{"formula": "monoclinic HfO2", "sg": "P21/c", "case": "La on Hf's site next to interstitial H, charge +1, spin 1/2, about C1 symmetry, nucleus: La with 7 O at 2.28 to 2.45 Å and 1 H at 2.85 Å, part of the defect, 2.34 Å from the atom with the most spin", "xc": "PBEsol on HSE06 geometries", "net spin on the atom (in its Voronoi cell) [electrons]": 0.029}